At the DFT (PBEsol) level, Ni2ZrSi2 (I4/mmm) shows an elastic modulus C33 of 293.7 GPa, an elastic modulus C44 of 103.7 GPa, a Voigt-Reuss-Hill Poisson ratio ν_VRH of 0.295, a polycrystalline longitudinal elastic wave velocity v_l of 6.798 km/s, a transverse acoustic velocity v_T in polycrystalline form of 3.668 km/s and a Debye temperature from elastic constants of 512.9 K. At the DFT (PBEsol) level, the W-Re compound W₃Re (P4₂/mmc, #131) shows an elastic modulus C33 of 608.0 GPa, an elastic modulus C44 of 107.5 GPa, a Voigt-Reuss-Hill Poisson ratio ν_VRH of 0.316, a polycrystalline longitudinal elastic wave velocity v_l of 5.134 km/s, a transverse acoustic velocity v_T in polycrystalline form of 2.664 km/s and a Debye temperature from elastic constants of 355.1 K. When W0.75Re0.25 (alloy, A2 (bcc), Im-3m) is measured, the Debye temperature is 351 K (calorimetric, low-temperature limit).